Calculations on S on F's site in YOF [Pnma] with r2SCAN with HSE06 band edges (remark: further charges may be stable) yield a luminescence band width at 300 K for capture of an electron by the defect with charge 0 of 0.76 eV.
Calculations on the (001) surface of EuPd2P2 [I4/mmm] (ending in P over Eu and, on the other side, ending in 2 Pd over P) with r2SCAN yield an average surface energy of the two slab faces of 1.01 J/m2 and a mean direction-averaged surface stress (tensile positive) of 1.0 N/m.
Calculations on the (010) surface of Cu3PSe3S [Cm] (ending in CuPSeS over CuSe, from the bulk band edges) with HSE06 yield an electron affinity χ of 4.98 eV.
With r2SCAN with HSE06 band edges, we obtain for the Be vacancy (V<sub>Be</sub>) in BeCN<sub>2</sub> [I-4m2] (equilibrated with the crystal's decomposition phases) (remark: further charges may be stable) a defect formation energy at mid-gap of 1.99 eV.
With HSE06, we obtain for the (100) surface of RbMnCl3 [Pm-3m] (ending in half a plane of RbCl over MnCl2, from the bulk band edges) an E<sub>vac</sub> − E<sub>VBM</sub> of 6.86 eV.
With HSE06, we obtain for F on Te's site in Ag2HgSnTe3S [Cm] (site 2a at 0.64 0 0.19) an ε(+1/0) − E<sub>v</sub> of 0.55 eV and an E<sub>c</sub> − ε(+1/0) of 0.00 eV.
With r2SCAN+U+rVV10, we obtain for Mn2Cl3F [C2/m] a depth of the monolayer conduction band minimum below the vacuum level of 3.10 eV, a layer thickness d (between outermost atomic centres) of 3.76 angstrom, an interlayer d-spacing of the bulk of 6.24 angstrom and a nearest atom-pair distance across the interlayer gap of 3.51 angstrom.
With HSE06, we obtain for Sc on Hf's site next to a vacancy of O in HfO2 [Pca21] a total spin moment for q = +2 of 1 μB, a total spin moment for q = +1 of 0 μB, a total spin moment for q = 0 of 1 μB, a total spin moment for q = -1 of 0 μB and a total spin moment for q = -3 of 0 μB.
With r2SCAN, we obtain for the (100) surface of Ti6Ir7Al16 [Fm-3m] (ending in 4 Al over Ti) an electron work function of 4.20 eV.
With HSE06, we obtain for migration of the Be interstitial in α-quartz germania (q = +2) a migration energy (E<sub>m</sub>) parallel to [0 0 1] of 0.50 eV.
Calculations on Se on S's site in Mg2ZnSe2S [Cmc21] with r2SCAN with HSE06 band edges (remark: Its formation energy is below zero at every Fermi level, so either the crystal takes up this defect in bulk, or a competing phase that would limit it isn't listed) yield an ε(+1/0) − E<sub>v</sub> of 0.03 eV and an E<sub>c</sub> − ε(+1/0) of 3.50 eV.
With r2SCAN, we obtain for a dilute Te solute in Zr3Se [Pnma] (remark: it replaces Se) a dissolution enthalpy under solute-saturated conditions of 0.27 eV and a volume change of 9.0 Å³ per solute atom.
With r2SCAN with HSE06 band edges, we obtain for the Ba vacancy (V<sub>Ba</sub>) in BaGeSi<sub>3</sub>O<sub>9</sub> [P-6c2] (at the chemical potential limit most favorable to the defect) (remark: further charges may be stable) a defect formation energy at mid-gap of 1.70 eV.
Calculations on C on N's site in MgGa2SiN4 [I-42m] with r2SCAN with HSE06 band edges yield an ε(+2/+1) − E<sub>v</sub> of 0.30 eV, an E<sub>c</sub> − ε(+2/+1) of 3.89 eV, an ε(+1/0) − E<sub>v</sub> of 0.42 eV, an E<sub>c</sub> − ε(+1/0) of 3.77 eV, an ε(0/-1) − E<sub>v</sub> of 2.06 eV and an E<sub>c</sub> − ε(0/-1) of 2.13 eV.
Calculations on the (110) surface of CaSnO2S [P4mm] (ending in half a plane of O over CaSnS) with r2SCAN yield a surface relaxation Δz of the outer O atoms (relative to the slab center, outward positive) of -0.13 angstrom.
With DD-RSH-CAM, we obtain for the Na vacancy (V<sub>Na</sub>) in KNaSmTaO<sub>5</sub> [P4/nmm] (remark: 4f levels left out) an ε(+3/+2) − E<sub>v</sub> of 1.55 eV and an E<sub>c</sub> − ε(+3/+2) of 5.37 eV.
With DD-RSH-CAM, we obtain for a F-on-Se substitution (F<sub>Se</sub>) in γ-indium monoselenide [R3m] (crystallographic site 3a located at 0, 0, 0.28) a zero-phonon line for hole capture in charge state 0 of 1.05 eV, a relaxation energy for hole capture in charge state 0 of 0.67 eV, a mean phonon energy of the q → q + 1 hole-capture transition with q = 0 of 16 meV, a lower bound on the electron–phonon coupling strength (Huang–Rhys S) for hole capture at defect charge 0 of 41.8 and a classical nonradiative hole-trapping barrier (defect charge 0 before capture) of 0.05 eV.
With r2SCAN, we obtain for a (1 0 2)-oriented CeHf<sub>3</sub>O<sub>8</sub> surface [P-1] (outermost layer CeHfO<sub>6</sub>, subsurface 2 Hf) a surface relaxation Δz of the outer Hf atoms (relative to the slab center, outward positive) of -0.26 angstrom and a surface relaxation Δz of the outer Ce atoms (relative to the slab center, outward positive) of -0.05 angstrom.
With HSE06, we obtain for Mo on V's site in Mg2VN3 [Cmc21] an ε(+1/0) − E<sub>v</sub> of 2.33 eV and an E<sub>c</sub> − ε(+1/0) of 0.72 eV.
With r2SCAN+rVV10 with HSE06 band edges, we obtain for the Ag vacancy (V<sub>Ag</sub>) in K<sub>2</sub>AgSbS<sub>4</sub> [Pnn2] (2a site, fractional coordinates 0, 0, 0.51, growth limit where the defect forms most readily) (remark: further charges may be stable) a ΔE<sub>f</sub>(q = 0) with the Fermi energy at the VBM of 0.65 eV and a ΔE<sub>f</sub>(q = -1) with the Fermi energy at the VBM of 1.02 eV.
With r2SCAN, we obtain for a (0 0 1)-oriented Zr<sub>4</sub>N surface [Cmce] (outermost layer N, subsurface Zr) an electron work function of 4.30 eV.
With r2SCAN with HSE06 band edges, we obtain for a F-on-O substitution (F<sub>O</sub>) in AgPtO<sub>2</sub> [P2/m] (Wyckoff 2n, x = 0.41, y = 0.5, z = 0.77) an ε(+1/0) − E<sub>v</sub> of 1.61 eV and an E<sub>c</sub> − ε(+1/0) of 0.04 eV.
Calculations on a Sr-on-Ag substitution (Sr<sub>Ag</sub>) in AgAuIn<sub>2</sub>O<sub>4</sub> [P-6m2] (equilibrated with the crystal's decomposition phases) with r2SCAN with HSE06 band edges (remark: further charges may be stable) yield a defect formation energy at mid-gap of 3.49 eV.
With HSE06, we obtain for a (0 1 0)-oriented AgCd<sub>2</sub>GaSe<sub>2</sub>S<sub>2</sub> surface [Cm] (outermost layer AgCd<sub>2</sub>GaSe<sub>2</sub>S<sub>2</sub>, subsurface AgCd<sub>2</sub>GaSe<sub>2</sub>S<sub>2</sub>, from the bulk band edges) an E<sub>vac</sub> − E<sub>VBM</sub> of 5.93 eV.